gaseous SeO2Cl2, name: dichlorodioxoselenium | binary-encounter-Bethe (BEB) theory on G0W0 levels//ωB97X-D3(BJ) (remark: not checked against measurements) | total cross section for ionization by electron impact at 200 eV: 9.84 Å² | total cross section for ionization by electron impact at 500 eV: 5.88 Å² | total cross section for ionization by electron impact at 1000 eV: 3.58 Å²
the transition state of the gas-phase ligand exchange Rh(CH2CHCH2)3 + GeH4 → RhH(CH2CHCH2)2 + GeH3CH2CHCH2, singlet path | ωB97X-D3(BJ) | breaking rhodium–carbon bond distance: 2.11 Å | MBO(Rh–C) for the breaking bond: 1.42 | breaking germanium–hydrogen bond distance: 2.51 Å | MBO(Ge–H) for the breaking bond: 0.08 | forming Rh–H bond length: 1.56 Å | Mayer bond order (MBO) of the Rh–H bond being formed: 0.78
TiSi2 (space group Cmcm), free-standing 0.45 nm diameter [001] nanowire, 4 atoms per repeat, as TiSi3, 300 K, current along the wire | RPBE on rescaled r2SCAN geometries (remark: not checked against measurements; partly reconstructed from the ideal cut) | G_ball (ΔE_F = -0.2 eV): 1.98 G₀ | G_ball (ΔE_F = -0.1 eV): 2.16 G₀ | G_ball (ΔE_F = +0.1 eV): 1.44 G₀ | G_ball (ΔE_F = +0.2 eV): 2.75 G₀
α-gallium nitride, S substitutional on N paired with a B substitutional on Ga, charge +1, Cs symmetry, local vibrational mode: the 3rd highest of 8 | HSE06 at r2SCAN's lattice (remark: may lie within the host's longitudinal optical band) | ω_harm: 764 1/cm
amorphous SiO2 with a surface concentration of 1.4 free –OH sites/nm², etch step (*O)3Si(OH) + H2O(g) + H2O(g) → (*O)2Si(OH)2 + *OH + H2O(g) (H2O breaking the Si-O back bond, with a second H2O as the proton's relay), Si site with initial Si-O bond lengths of 1.62, 1.64, 1.64 and 1.66 Å, cleavage of the 1.66 Å bond, 1.45 nm² surface cell | transition-state theory on RPBE//r2SCAN+rVV10 (remark: r2SCAN+rVV10 missed its lab check on barriers; a higher saddle may lie on the way; one patch of a glass that a learned potential made; one site of one small amorphous model; the barrier may be largely the molecule's release from another site; the surface is metastable, as it has a lower form) | base-10 logarithm of the first-order rate constant in s⁻¹ for reaction of the adsorbed reactant at 25 °C: -16.4 | base-10 logarithm of the first-order rate constant in s⁻¹ for reaction of the adsorbed reactant at 250 °C: -3.7 | base-10 logarithm of the first-order rate constant in s⁻¹ for reaction of the adsorbed reactant at 600 °C: 3.1
Ru(EtCp)2 adsorbed on Al/Ru-terminated RuAl(110) | r2SCAN+rVV10//rev-vdW-DF2 (remark: the same calculation in rev-vdW-DF2 missed its lab check on binding energies; the slab's lower magnetic state isn't used) | harmonic Gibbs free energy of adsorption at 10 Pa and 200 °C: -0.17 eV | harmonic Gibbs free energy of adsorption at 10 Pa and 300 °C: 0.12 eV | harmonic Gibbs free energy of adsorption at 10 Pa and 400 °C: 0.40 eV
free-standing wurtzite (P6_3mc) ZnO(0001) slab with 7 cation layers, 2×2 slab, positive and negative faces covered with OH⁻ and H⁺, respectively, at 2 per 36 Å² each | r2SCAN+rVV10 (remark: not checked against measurements) | mean d(M–O_3c) at the P⁻ surface: 1.89 Å | mean Bader charge on O atoms coordinated to 3 cations on the negatively poled surface: -1.25 e | mean bond length ⟨d⟩ between OH and its 3 cation neighbours on the face with negative bound charge: 2.05 Å | avg. Bader partial charge of OH (bound to 3 cations, negative polar surface): -0.65 e
ZrHF3* + H* → ZrF3* + H2* step on Al-terminated ZrAl3(110) with the D0₂₃ structure | rev-vdW-DF2 (remark: this method puts whole depositions too far uphill) | energy change of the surface reaction, each species adsorbed on its own: 1.05 eV